{"formula": "trigonal Ge2N", "sg": "P-3m1", "xc": "DFT (r2SCAN)", "ΔE_f [eV/atom]": 0.27}
{"formula": "orthorhombic NiCo2B2", "sg": "Pnnm", "xc": "DFT (r2SCAN)", "maximum on-site magnetic moment [Bohr magnetons]": 1.18, "magnetization [T]": 0.00, "absolute value of the spin polarization at E_F [%]": 0.00, "min(E_non-FM) − E_FM [meV per magnetic atom]": -12}